DFT (PBEsol) predicts that Mg2HgZnSe4 in I-42m has a mean atomic volume of 25.7 Å3/atom.